DFT results

Crystal, Symmetry, Case, Method, Remark, Mean electron effective mass [electron masses]
Sn2HfPbO6, R3, -, TM, -, 1.67
CsF₆LuZn, P312, -, r2SCAN meta-GGA, -, 0.56
As₃Ge₂PZn₂, C2, -, DFT (PBEsol), -, 0.04
CSn, P6₃mc, "+1.6% uniaxial strain along [11-20], other dimensions held", optB88-vdW, -, 0.09
Cu₂Rb₂S₄Ti, P4₂/mcm, "+1% biaxial strain in the (001) plane, other dimensions held", DFT (PBEsol), -, 0.87
CO2, P42/mnm, at 2 GPa, DFT-LDA, -, 0.80
SnZn4Se5, I-4m2, -, optB88-vdW, doubtful, 0.46
rhombohedral BiFeO₃, R3c, +1.8% shear strain between [0001] and [11-20], HSE06 hybrid DFT, -, 2.05
Pb₄SeSn₂Te₅, P3m1, -, DFT-LDA, doubtful: the gap is so narrow that the bands may be inverted, 0.12
AgCuO₃Sb, Pc, at 5 GPa, DFT (PBEsol), -, 1.79
spinel Ga₂O₄Zn, -, -, PBEsol+D3(BJ), -, 0.23
BH₅Zn, C2/c, -, HSE06 hybrid DFT, -, 0.53
ordered W₀.₅Mo₀.₅O₃, R3m, -0.5% biaxial strain in the (0001) plane, r2SCAN meta-GGA, -, 0.81
ordered Cd₀.₇₅Zn₀.₂₅Se, R3m, -, r2SCAN meta-GGA, -, 0.10
Al₇Bi₂PSb₄, R3m, -, AK13, -, 0.24
O1-NiO2, P-3m1, +3.38% shear strain between [11-20] and [1-100], rev-vdW-DF2, doubtful, 0.74